First-principles data

## Re₂AlSi₃ (Amm2, No. 38)
r2SCAN results
density: 10.12 g/cm³
energy above competing phases: 121 meV/atom
cohesive energy: 5.78 eV/atom
states at Fermi level: 0.32 per eV per atom

## URh₂Zn₂ (I4/mmm, No. 139)
r2SCAN results
formation energy: -0.43 eV per atom

## Ga-doped GeO₂ (10^15 cm⁻³) grown at 1300 °C with an anion share of 1
Our DFT code (r2SCAN) results
Fermi level at 300 K: 0.275 eV
log10 of the solubility per cm³: 20.78

## CaZn₂As₂ (P-3m1, No. 164)
the study of doping limits (r2SCAN+rVV10, against HSE06's band edges) results
p-type doping limit above the valence-band top: -1.09 eV
n-type doping limit below the conduction-band bottom: 0.29 eV

## rhombohedral Ba₂BiTaO₆
r2SCAN results
formation energy: -2.77 eV per atom

## Ba₂RhPt₂ (Cmce, No. 64)
r2SCAN results
remark: the magnetic order is undecided
net magnetic moment: 0.08 μB per atom

## TlTeF₅ (P2₁/m, No. 11)
r2SCAN results
density: 5.66 g/cm³
energy above competing phases: -89 meV/atom
cohesive energy: 3.47 eV/atom

## As-doped WS₂ (10^18 cm⁻³) grown at 600 °C with an anion share of 0.1
VASP (PBEsol with hybrid band edges) results
remark: an upper limit
log10 of the compensating charge per cm³: 12

## BaPb₃ (Pm-3m, No. 221)
PBE results
volume: 34.0 Å³ per atom

## SbPO4 (P21/m)
r2SCAN results
formation energy: -2.02 eV per atom

## ReAl₆ (Cmcm, No. 63)
r2SCAN results
volume: 16.0 Å³ per atom

## BaMg2Si2 (I4/mmm)
r2SCAN results
formation energy: -0.40 eV per atom